First-principles data

Calculations on an In atom (bonded to 5 O at 2.01 to 2.33 Å) in amorphous In-Ga-Zn-O (In:Ga:Zn = 3:1:1) (sample 4, generated by quenching, no defect introduced) with LAK on r2SCAN geometries (remark: such values missed their lab check, which had only other elements; a learned potential made the glass) yield a quadrupole coupling C_Q of ¹¹⁵In of -349 MHz. Calculations on gaseous LaCl2(NCO)⁻ (doublet, anion of: dichloro(isocyanato)lanthanum) with ωB97X-D3(BJ) yield a Hirshfeld charge on the La atom of 0.38 e, a Hirshfeld charge on each Cl atom of -0.42 e, a Hirshfeld charge on the isocyanato ligand of -0.54 e, a Hirshfeld spin population on the La atom of 0.94, a Hirshfeld spin population on each Cl atom of 0.02 and a Hirshfeld spin population on the isocyanato ligand of 0.02. With r2SCAN-D4//ωB97X-D3(BJ), we obtain for the gas-phase dissociative electron attachment e⁻ + GaMe(OSiH3) → Ga(OSiH3) + CH3⁻ (remark: not checked against measurements) a thermochemical threshold energy at 0 K of 0.93 eV. With r2SCAN+rVV10, we obtain for one Xe atom in porous organosilicate glass (SiCOH) with a CH3:Si ratio of 2:3 (Si27C18O45H54 model) (min.-energy site, 1 cell, d(center–nearest atom) = 3.23 Å in pristine glass, min. contact d(Xe···H) = 3.27 Å) (remark: not checked against measurements; the glass is a bond-switching model) a solution energy (from the free gas, negative if bound) of -0.25 eV and a zero-point correction to the solution energy of 0.00 eV. Calculations on hexagonal intermetallic YRh3 (P63/mmc) (relaxed using the r2SCAN functional) with DFT (PBEsol) yield a mean Fermi velocity of 3.40 ×10⁵ m/s. Calculations on an In atom (with a share of the trapped electrons; neighbours O at 2.05, 2.06 and 2.08 Å; nearest metal In at 2.66 Å; 2.49 Å from the defect) at interstitial H (charge -1; as a hydroxyl; nearest metals Zn at 2.2 Å, Zn at 2.3 Å, In at 2.5 Å, Zn at 2.7 Å and Zn at 2.9 Å) in amorphous In-Ga-Zn-O (In:Ga:Zn = 1:1:4) with DFT (r2SCAN) (remark: a learned potential made the glass; metals trap two of the electrons, and in HSE06 such forms are almost never as stable as charge +1; includes a lasting rearrangement of the glass) yield a gain of s electrons in the atom's sphere (relative to the same atom without the defect) of 0.12. With transition-state theory on optB88-vdW//r2SCAN+rVV10, we obtain for the reaction Mo(CO)6 → Mo(CO)5* + CO* at a full inhibitor layer of ethanethiol (bound by EtSH → C2H5S* + ½ H2; 5.9 per nm²), less one molecule per cell, on clean Mo(110) surface (1.54 nm² periodic slab, gas held at 10 Pa) (remark: not checked against measurements; from a constrained structure, not a true saddle; the inhibitors move aside, over an unknown barrier; the top may be a constrained point on the way into the layer; with estimated vibrations) a log10 of the net rate per site in s⁻¹, ignoring competing reactions (150 °C) of -13.4, a log10 of the net rate per site in s⁻¹, ignoring competing reactions (250 °C) of -11.2 and a log10 of the net rate per site in s⁻¹, ignoring competing reactions (350 °C) of -9.6. With LDA on r2SCAN+rVV10 geometries, we obtain for a free-standing (100) film of 8 cation layers cut from anatase (I41/amd) TiO2 (at +2% biaxial strain, bare) (remark: not checked against measurements) a surface energy (mean of both faces, relative to the equally strained crystal) of 0.94 J/m² and a magnitude of the difference between its faces' vacuum levels of 0.00 eV.